[r2SCAN, harmonic] YGeSi [#63], element: Ge: root-mean-square displacement of Ge along one axis at 298 K by r2SCAN = 0.097 Å
[r2SCAN, harmonic] Tb3Ge2ReO12 [C2/c], element: Ge: root-mean-square displacement of Ge along one axis at 298 K by r2SCAN = 0.061 Å